Simulation summary

the PbHfO₃/SrHfO₃ heterojunction, coherently strained to (001)-oriented SrHfO₃ was studied in a dielectric-dependent hybrid + SOC, where its hole barrier from the first layer into the second equals 1.249 eV, its calculated first layer's gap equals 3.588 eV and its calculated second layer's gap equals 6.437 eV.
Within a dielectric-dependent hybrid + SOC, the K₀.₅Na₀.₅TaO₃/LaAl₀.₅In₀.₅O₃ heterojunction, coherently strained to (001)-oriented SrTiO₃ is found to have a hole barrier from the first layer into the second of -0.021 eV, a calculated first layer's gap of 4.009 eV and a calculated second layer's gap of 6.431 eV.